Computed values

[rev-vdW-DF2] COH(a) → CO(a) + H(a) on the Al-terminated (100) face of NiAl (remark: this method missed its lab check; only an estimate, as no saddle converged): activation energy from the adsorbed reactant = 0.70 eV
[rev-vdW-DF2] the reaction CH3C* → CH3* + C* on Al-terminated Ni2Al3(10-11) (remark: this method missed its lab check): activation energy from the adsorbed reactant = 1.71 eV
[rev-vdW-DF2] dissociation of adsorbed cyclo[CCH₂CH₂CHCHCHCH₂CH] into cyclo[CCH₂CH₂CCHCH₂CHCH]* and H* on Ir(100) (remark: this method missed its lab check): activation energy from the adsorbed reactant = 0.35 eV
[RPBE//rev-vdW-DF2] the reaction MoO2Br2* → MoO2Br* + Br* on Si-terminated tetragonal MoSi2(112) precovered with 8.1 Cl per nm², 1.24 nm² cell (remark: the surface itself rearranges; an adsorbed state may be short-lived; the layer has a lower arrangement that the search missed; the barrier may be far too high, as the path may not begin at the reactant's lowest pose; the saddle has no imaginary mode on a rigid slab; the layer rearranges into a higher form than its reference, and a lower one may exist; may include a further rebuilding of the surface; the reactant is unbound in this method, so this means little): activation energy from the adsorbed reactant = 2.84 eV